Computed values

Formula, Space group, System, Method, Remark, Binding energy (positive for attraction) [eV]
Cu, Fm-3m, "pair of substitutional silver (replacing copper) and interstitial carbon atoms, 108-site supercell, pair separation 4.04 Å, 1 common host neighbor, C coordinated by 6 Cu", PBEsol on rescaled r²SCAN geometries, not checked against measurements, 0.008